DFT results

CdGeIn2O6 (P-6m2), at 10 GPa by MACE-MPA-0 (machine-learned potential) → cell volume per atom 12.6 Å^3/atom